DFT results

TlY₂CsSe₄ in P6̄m2, +1% axial strain along [0001] at fixed cross-section by r²SCAN → strain energy per atom 0.711 meV per atom, applied uniaxial stress (σ > 0 for tension) 0.736 GPa
ZnAg₂SiO₄ in Pc, -0.5% strain applied along the [001] axis by SG4 → strain energy per atom 0.051 meV per atom, applied uniaxial stress (σ > 0 for tension) -0.221 GPa
LiO in P6̄2m, +3% axial strain along [11̄00] at fixed cross-section by DFT-LDA → strain energy per atom 3.639 meV per atom, applied uniaxial stress (σ > 0 for tension) 5.194 GPa
HgCa₂F₆ in Immm, +2.4% biaxial strain parallel to (001) by r²SCAN → strain energy per atom 6.333 meV per atom, average of the two in-plane principal stresses (tension taken as positive) 2.990 GPa
rhombohedral Sb in R3̄m, +0.5% biaxial strain parallel to (112̄0) by DFT-LDA → strain energy per atom 0.377 meV per atom, average of the two in-plane principal stresses (tension taken as positive) 0.414 GPa
Zn4As2IBr in I-4, +0.8% biaxial strain in the (100) plane by DFT-LDA → strain energy per atom 0.514 meV per atom, average of the two in-plane principal stresses (tension taken as positive) 0.416 GPa
WSTe in R3m, -1.5% biaxial strain parallel to (0001) by rev-vdW-DF2 → strain energy per atom 6.782 meV per atom, average of the two in-plane principal stresses (tension taken as positive) -3.314 GPa
Ag₂PtNiO₄ in P2/m, -3% strain applied along the [010] axis by r²SCAN → strain energy per atom 8.282 meV per atom, applied uniaxial stress (σ > 0 for tension) -7.002 GPa
GaSnCsF₆ in P1, -3.6% strain applied along the [001] axis by r²SCAN (remark: doubtful) → strain energy per atom 1.068 meV per atom, applied uniaxial stress (σ > 0 for tension) -0.501 GPa
Bi₂SrO₆ in P3̄1m, +4.5% biaxial strain parallel to (101̄0) by r²SCAN+SOC → strain energy per atom 23.32 meV per atom, average of the two in-plane principal stresses (tension taken as positive) 4.957 GPa
Cd₂Ge₂AsP₃ in C2, -2% strain applied along the [100] axis by GGA-PBEsol → strain energy per atom 2.136 meV per atom, applied uniaxial stress (σ > 0 for tension) -1.481 GPa
Ir₂Mn in Cmmm, +3.6% strain applied along the [010] axis by GGA-PBEsol (remark: doubtful: two programs disagree under PBEsol) → strain energy per atom 13.93 meV per atom, applied uniaxial stress (σ > 0 for tension) 10.38 GPa